We ran r²SCAN on BeTiN₂ in P3m1, #156 and found that its density is 3.98 g/cm³ and its cohesive energy is 5.94 eV/atom. When MgHf₆N₈ in Fm3̄m, #225 is calculated with r²SCAN, the density is 11.28 g/cm³, the energy above competing phases is 67 meV/atom, the cohesive energy is 6.99 eV/atom and the states at Fermi level is 0.12 per eV per atom. We ran r²SCAN on Au₆SnGe₃Si₆P₁₂ in R3m, #160 and found that its density is 6.44 g/cm³, its energy above competing phases is 28 meV/atom and its cohesive energy is 3.87 eV/atom. We ran r2SCAN+rVV10 on NaZn2(HPO4)(PO4) in P-1 and found that its density is 3.27 g/cm³, its energy above competing phases is -3 meV/atom and its cohesive energy is 4.77 eV/atom. We ran vdW-DF-cx on ThPa2Te3 in Cmcm and found that its density is 10.95 g/cm³, its energy above competing phases is 153 meV/atom and its states at Fermi level is 1.93 per eV per atom. We ran r2SCAN+U on Bi₂MnO₄ in P2₁/c, #14 and found that its density is 7.82 g/cm³ and its energy above competing phases is 16 meV/atom. We ran r²SCAN on VWC in P2₁2₁2, #18 and found that its density is 11.75 g/cm³, its energy above competing phases is 78 meV/atom, its cohesive energy is 7.10 eV/atom and its states at Fermi level is 0.54 per eV per atom. We ran r2SCAN+rVV10 on CoSbS in Pca2₁, #29 and found that its density is 7.17 g/cm³ and its cohesive energy is 4.00 eV/atom. Experiment gives it a density of 7.02 g/cm³ (willyamite). When TiMoSi4 in F222 is calculated with r²SCAN, the density is 5.19 g/cm³, the energy above competing phases is 35 meV/atom, the cohesive energy is 5.30 eV/atom and the states at Fermi level is 0.28 per eV per atom. We ran r²SCAN on Cs₂RbH₃ in P3̄m1, #164 and found that its density is 3.74 g/cm³, its energy above competing phases is 31 meV/atom and its cohesive energy is 1.75 eV/atom. We ran r²SCAN on ThRu₃B in Pm3̄m, #221 and found that its density is 11.92 g/cm³, its energy above competing phases is -70 meV/atom, its cohesive energy is 6.72 eV/atom and its states at Fermi level is 0.52 per eV per atom. When YCrTeO6 in P-31c is calculated with r2SCAN+U, the density is 5.48 g/cm³ and the energy above competing phases is -15 meV/atom. We ran r²SCAN on Fe₃Co₃Ni₂ in P4mm, #99 and found that its density is 8.54 g/cm³, its energy above competing phases is 52 meV/atom, its cohesive energy is 4.81 eV/atom and its states at Fermi level is 0.47 per eV per atom. When LaPr(BO3)2 in P21/m is calculated with HSE, the density is 5.20 g/cm³ and the energy above competing phases is 15 meV/atom. We ran r²SCAN on Au4Be3 in I4/mmm and found that its density is 14.35 g/cm³, its energy above competing phases is 16 meV/atom, its cohesive energy is 3.69 eV/atom and its states at Fermi level is 0.23 per eV per atom. When Zn2InAl3O8 in R-3m is calculated with r²SCAN, the density is 5.27 g/cm³ and the cohesive energy is 5.32 eV/atom.